Simulation summary

Compound, Space group, System, Method, Remark, Result
NaBe4As3, P4/mmm, "neutral H interstitial, 64-atom cell", r2SCAN+D3(BJ), "doubtful: differences from other cells or methods may come from unequal k-meshes, smearings or other settings", largest atomic spin magnetic moment 0.288 μB
Fe₃MnSi₈, "P4/mmm, #123", "As_Si defect (site 1 of 4), 12.5% As", optB86b-vdW, -, average DOS within approximately ±0.4 eV of the Fermi level 0.441 states/eV per atom; spin polarization P close to the Fermi level 11.20 %; total magnetic moment per cell 0.425 μB; largest atomic spin magnetic moment 0.363 μB